Calculated properties

Crystal  Space group  System  Theory  Remark  Result
tetragonal Hf3Ni4Bi4  No. 121  tellurium on the bismuth site (TeBi), Wyckoff 4c, x = 0, y = 0.5, z = 0, in the chemical potential limit that most favors the defect  r²SCAN with HSE06 band edges  further charges may be stable  energy of formation for net charge +1 with the electron chemical potential at the VBM -0.02 eV; energy of formation for net charge 0 with the electron chemical potential at the VBM 0.53 eV
orthorhombic MgZnSe2(100)  No. 31  MgZnSe2 termination above MgZnSe2, from the bulk band edges  HSE06  -  ionization potential 6.5 eV
monoclinic C8H8CdN6S2  No. 14  neutral vacancy on the hydrogen sublattice (VH), in the hydrogen-rich limit, 4e position at fractional coordinates 0.28, 0.02, 0.84  r²SCAN+rVV10  -  formation energy without structural relaxation 3.02 eV; change in net magnetic moment 1 μB
monoclinic AgAuO2  No. 14  nitrogen on the oxygen site (NO)  r²SCAN with HSE06 band edges  -  (−1/0) CTL above the VBM 1.36 eV; (−1/0) CTL below the CBM 0.45 eV
cubic Cd3BeSe4  No. 215  vanadium on the cadmium site  r²SCAN+rVV10 with HSE06 band edges  -  ZPL energy for hole capture by the 0 charge state 1.38 eV; relaxation energy for hole capture in charge state 0 0.45 eV; avg. phonon energy (h⁺ capture at q = 0) 26 meV; S (Huang–Rhys, lower bound) for h⁺ capture at q = 0 17.2; classical hole capture barrier (q = 0) 0.48 eV; emission maximum assuming radiative hole capture by a center of charge 0 0.93 eV
ZrMn6GaSn5  P-6m2  (0001) surface, ending in half a plane of Sn over Sn  r2SCAN  -  change in distance of the outermost Sn atoms from the slab midplane on relaxation 0.08 Å
tetragonal Y2Rh4GaSi3  No. 115  neutral vacancy on the gallium sublattice (VGa), gallium chemical potential at its upper limit  r2SCAN  -  formation energy E_f 0.3 eV
monoclinic Rb2LiLa(BO3)2(001)  No. 14  BO termination above Rb, from the bulk band edges  r2SCAN  -  electron affinity (EA) -0.1 eV